DFT results

| formula | symmetry | method | remark | result |
|---|---|---|---|---|
| Al2InP2As | Imm2, orthorhombic | DFT (r2SCAN) | doubtful | hole effective mass (harmonic mean over directions) 0.535 m₀ |
| Na3LiTe2 | P-4m2 | DFT (PBEsol) | - | hole effective mass (harmonic mean over directions) 0.599 m₀; G_H 10.80 GPa; Young's modulus (Voigt–Reuss–Hill average) 27.78 GPa; elastic stiffness coefficient c11 36.56 GPa; elastic stiffness coefficient c12 14.20 GPa |
| TlSc2O4F | C2/m, monoclinic | DFT (r2SCAN) | - | hole effective mass (harmonic mean over directions) 1.438 m₀; G_H 45.52 GPa; Young's modulus (Voigt–Reuss–Hill average) 124.3 GPa; Poisson's ratio ν_H in the Hill approximation 0.366; aggregate compressional wave velocity V_P 5.609 km/s |
| Mg4AsPN6 | Cm, monoclinic | DFT (r2SCAN) | - | hole effective mass (harmonic mean over directions) 1.324 m₀; G_H 84.11 GPa; Young's modulus (Voigt–Reuss–Hill average) 213.4 GPa; highest phonon frequency at q = 0 for the cell used in the calculation 972.0 1/cm; mixing energy relative to Mg2PN3 and Mg2AsN3 in the Cmc21 structure 7.094 meV per atom; Poisson's ratio ν_H in the Hill approximation 0.269 |